Simulation summary

Compound  Symmetry  System  experimental value  Functional  Remark  Result
InGa5Te4S2  Cm  sheet, 3 layers  -  HISS  -  m$_e$* 0.31 m0
SnIn$_2$Ni$_6$Sb  P$\bar{6}$m2  Ni-site Pt (Pt$_{\mathrm{Ni}}$) (next to 2 In, 6 Ni and 3 Sb), on 1 of 24 sublattice sites  -  mBEEF  -  average DOS within approximately ±0.4 eV of the Fermi level 0.585 states/eV per atom
In4Te3S  Pm  -  -  DFT (r2SCAN)  doubtful: it relaxed to a cell whose proportions differ from the given one's by over 8%  m$_e$* 0.32 m0
Ta2V3Co  R-3m  Ti substituting for V, 1 in 12  -  r2SCAN+rVV10  -  average DOS within approximately ±0.4 eV of the Fermi level 0.990 states/eV per atom
Sn$_2$Ge$_5$C  Pm  -  -  vdW-DF2  -  average DOS within approximately ±0.4 eV of the Fermi level 0.178 states/eV per atom
TaY$_3$O$_7$  P$\bar{1}$  O-site Cl (Cl$_{\mathrm{O}}$) (site 1 of 7), on 1 of 28 sublattice sites  -  DD-r2SCANH  -  theoretical widest gap in the density of states around E$_F$ 3.829 eV; theoretical electronic gap between occupied and empty levels 2.776 eV; cell spin magnetic moment 1 Bohr magnetons; maximum spin magnetic moment on a single atom 0.404 Bohr magnetons
Heusler GaMnCo$_2$  Fm$\bar{3}$m  Mn-site Ru (Ru$_{\mathrm{Mn}}$), on 1 of 8 sublattice sites  -  DFT (r2SCAN)  -  average DOS within approximately ±0.4 eV of the Fermi level 0.714 states/eV per atom; spin polarisation in the vicinity of the Fermi level 3.35 %; cell spin magnetic moment 35.68 Bohr magnetons; maximum spin magnetic moment on a single atom 3.066 Bohr magnetons
(10$\bar{1}$0) AlGa$_2$Zr$_6$ surface  P$\bar{6}$2m  19.5 Å thick  -  DFT (PBEsol)  -  surface energy σ 1.96 J/m^2
rutile VO2  P42/mnm  Ru substituting for V, 12.5% Ru  -  DFT (PBEsol)  -  average DOS within approximately ±0.4 eV of the Fermi level 0.516 states/eV per atom; spin polarisation in the vicinity of the Fermi level 54.06 %; cell spin magnetic moment 4.471 Bohr magnetons; maximum spin magnetic moment on a single atom 0.697 Bohr magnetons
YAgSSe  Cmm2  neutral S-on-Se antisite, 32-atom cell  -  optB88-vdW  -  theoretical widest gap in the density of states around E$_F$ 1.056 eV; theoretical electronic gap between occupied and empty levels 1.056 eV
In$_8$P$_3$As$_5$  R3m  neutral As on the P site (As$_{\mathrm{P}}$) (site 2 of 3), 48 atoms per supercell, pure elements as reference  -  r2SCAN-L  doubtful: it includes the strain energy of another functional's geometry  formation energy -0.02 eV
(101) CaBa surface  P4/nmm  8.3 Å thick  -  DFT (r2SCAN)  -  mean nearest-neighbour distance 3.917 Å; film thickness measured between the outermost atomic centers 6.477 Å; minimum atomic pair distance r$_{min}$ 3.809 Å
YAcRb$_2$Se$_4$  P2/m  Se-site As (As$_{\mathrm{Se}}$) (next to 2 Ac, 3 Rb and 1 Y), on 1 of 16 sublattice sites  -  hybrid DFT (HSE06)  -  theoretical widest gap in the density of states around E$_F$ 1.415 eV; theoretical electronic gap between occupied and empty levels 1.067 eV; cell spin magnetic moment 1 Bohr magnetons; maximum spin magnetic moment on a single atom 0.341 Bohr magnetons
ε-FeSi-type NiSi  -  Si-site Be (Be$_{\mathrm{Si}}$), on 1 of 16 sublattice sites  -  DFT (r2SCAN)  -  substitutional energy -1.26 eV
(100) TiZr$_2$GeO$_8$ surface  Imm2  9.9 Å thick  -  HISS  doubtful: it includes the strain energy of another functional's geometry  surface energy σ 1.15 J/m^2
(101) Al$_2$Pt$_2$Ba surface  I4/mmm  8.0 Å thick  -  DFT (PBEsol)  -  surface energy σ 1.15 J/m^2
Cd$_4$MgS$_3$Se$_2$  Cm  Cd-site Bi (Bi$_{\mathrm{Cd}}$) (next to 4 Se), on 1 of 12 sublattice sites  -  DFT (PBEsol)  doubtful  cell spin magnetic moment 0.212 Bohr magnetons; maximum spin magnetic moment on a single atom 0.032 Bohr magnetons
(110) CuYSi$_3$ surface  P2/m  8.4 Å thick  -  DFT (PBEsol)  -  surface energy σ 1.14 J/m^2
La6GeBi2Te3  C2/m  neutral La interstitial, 36-atom cell, from the pure elements  -  DFT (r2SCAN)  -  formation energy 3.02 eV
(100) Bi$_2$VTi$_4$ surface  I4/mcm  10.4 Å thick  -  hybrid DFT (HSE06)  -  WF 4.03 eV
IrLi$_5$O$_4$  C2/m  neutral interstitial H (H$_{\mathrm{i}}$), 30 atoms/cell  -  DFT (r2SCAN)  -  average DOS within approximately ±0.4 eV of the Fermi level 0.141 states/eV per atom; spin polarisation in the vicinity of the Fermi level -95.99 %; cell spin magnetic moment 5 Bohr magnetons; maximum spin magnetic moment on a single atom 1.382 Bohr magnetons
B20 PtAl  P213  Ni substituting for Pt, 1 in 32  -  hybrid DFT (HSE06)  doubtful  average DOS within approximately ±0.4 eV of the Fermi level 0.161 states/eV per atom
Pd$_2$La$_3$Ge$_4$  C2/m  -  -  MS2  -  average DOS within approximately ±0.4 eV of the Fermi level 0.577 states/eV per atom
CuAu-type InCuS$_2$  -  In-site Si (Si$_{\mathrm{In}}$), on 1 of 8 sublattice sites  undoped InCuS2 (chalcopyrite, I-42d): band gap 1.5 eV  DFT (r2SCAN)  -  theoretical widest gap in the density of states around E$_F$ 0.363 eV; theoretical electronic gap between occupied and empty levels 0.000 eV